Simulation summary

1. Li₃RhH(C₆H₃O₃N)(C₆H₄O₃N)₃·4H₂O (space group P1, triclinic): r2SCAN+D4 magnetic moment 0.00 μ_B/atom
2. Sr4Bi2Te (space group I-42d): r2SCANh calculated Eg (direct) 1.85 eV, calculated Eg^SOC 1.37 eV, ρ 5.76 g/cc, decomposition energy ΔEd (compound minus competing phases) -16 meV atom⁻¹
3. BaPtBi(11-22) surface (space group P-6m2, hexagonal): r2SCAN surface energy γ 0.59 J m⁻²
4. TlIr₃O₆ (space group Cmcm, orthorhombic): r2SCAN ΔEf -0.72 eV/atom
5. Zr₄InC₂ (space group P6₃/mmc, hexagonal): r2SCAN calculated band gap Eg 0.00 eV
6. In3Nb2O4 (space group R-3m): r2SCAN+rVV10 volume per atom 14.9 Å^3/atom
7. Al₂GeTe (space group I-42d, tetragonal): the study of doping limits (r2SCAN, against HSE06's band edges) p-type Fermi-level pinning energy above the valence-band maximum 0.21 eV, n-type doping limit below the conduction band minimum 0.28 eV, minimum of the electron and hole doping limits 0.21 eV
8. ScTiNb₂C₃N (space group P2₁/m, monoclinic): r2SCAN volume per atom 11.0 Å^3/atom
9. Hf2B2O7 (space group P-1): HSE06 calculated band gap Eg 5.93 eV
10. Sc₃ZrC₃ (space group I4₁32, cubic): PBEsol (remark: the magnetic order is undecided) maximum magnetic moment on an individual atom 0.06 μB, magnetic polarization J 0.10 T, magnitude of the spin polarisation of the Fermi-level density of states 36 %
11. La₂Ga₂I (space group P6₃/mmc, hexagonal): r2SCAN+rVV10 ρ 6.47 g/cc, decomposition energy ΔEd (compound minus competing phases) 16 meV atom⁻¹, E_coh 4.29 eV/atom, Fermi-level density of states 0.43 per eV per atom
12. LuAlF₆ (space group R-3, rhombohedral): HSE06 calculated band gap Eg 9.77 eV
13. CdZn₃Te₄ (space group I-42m, tetragonal): DD-RSH-CAM with spin-orbit coupling calculated band gap Eg 2.22 eV
14. CdP2 (space group Pna21): the study of doping limits (r2SCAN, against HSE06's band edges) n-type doping limit below the conduction band minimum -0.05 eV, p-type Fermi-level pinning energy above the valence-band maximum -0.34 eV, minimum of the electron and hole doping limits -0.34 eV
15. HgMoTe₂ (space group P6₃/mmc, hexagonal): r2SCAN+rVV10 ΔEf -0.20 eV/atom
16. ScS2 (space group Immm): r2SCAN ρ 3.11 g/cc, decomposition energy ΔEd (compound minus competing phases) 111 meV atom⁻¹, E_coh 5.03 eV/atom